Simulation summary

TaW3 intermetallic (space group Immm); r2SCAN; thermal pressure coefficient along the a axis at 300 K: 3.9 MPa/K; thermal pressure slope ∂Pth/∂T along b at 300 K: 4.0 MPa/K; thermal pressure coefficient along the c axis at 300 K: 3.7 MPa/K
In3Te4 (indium telluride) (space group R-3m); r²SCAN+rVV10; thermal pressure coefficient along the a axis at 300 K: 2.2 MPa/K; thermal pressure slope ∂Pth/∂T along b at 300 K: 2.2 MPa/K; thermal pressure coefficient along the c axis at 300 K: 1.6 MPa/K
TiSn7O16 (titanium tin oxide) (space group Immm); r2SCAN; thermal pressure coefficient along the a axis at 300 K: 2.1 MPa/K; thermal pressure slope ∂Pth/∂T along b at 300 K: 2.3 MPa/K; thermal pressure coefficient along the c axis at 300 K: 3.0 MPa/K
Cu2In2O5 (space group Pna21); r2SCAN; thermal pressure coefficient along the a axis at 300 K: 2.5 MPa/K; thermal pressure slope ∂Pth/∂T along b at 300 K: 2.3 MPa/K; thermal pressure coefficient along the c axis at 300 K: 2.9 MPa/K